Computed values

r2SCAN+rVV10 gives Cs2MgTiS4 in Fddd a mean Bader effective charge Q_B of Cs of 0.84 e, a mean Bader effective charge Q_B of Mg of 1.66 e, a mean Bader effective charge Q_B of Ti of 1.78 e and a mean Bader effective charge Q_B of S of -1.28 e.